EAM (force field) run on face-centered cubic Pd, (001) face, t_film = 7.7 Å finished: surface energy σ = 1.36 J/m^2; vs observed: Pd (fcc, Fm-3m): mean surface energy 2.1 J/m²
PBEsol run on rhombohedral LaCuO3, (11-20) face, t_film = 11.0 Å (remark: doubtful: the cells may differ in a second way, such as a distortion that only some of them made, so their differences needn't come from the stated change) finished: surface energy σ = 0.99 J/m^2
PBEsol run on CsCl-type RbBr (space group Pm-3m), (110) surface, 8.6 Å film finished: surface energy σ = 0.17 J/m^2
PBEsol run on HfSnO4 (space group Cmmm), (010) face, t_film = 13.6 Å finished: surface energy σ = 1.24 J/m^2
LDA (VWN) run on TiB (space group Pnma), (010) surface, 9.1 Å film (remark: doubtful: it includes the strain energy of another functional's geometry) finished: surface energy σ = 3.70 J/m^2
MACE-MPA-0+D3(BJ) (machine-learned potential) run on LuSc2N3 (space group Immm), (010) face, t_film = 4.6 Å finished: surface energy σ = 1.56 J/m^2
PET-MAD-S 1.6 (machine-learned potential) run on Al2CS (space group R3m), (11-20) surface, 5.2 Å film finished: surface energy σ = 1.41 J/m^2
vdW-DF2 run on Pt2Si (space group P-62m), (10-10) surface, 16.9 Å film (remark: doubtful: it includes the strain energy of another functional's geometry) finished: surface energy σ = 1.01 J/m^2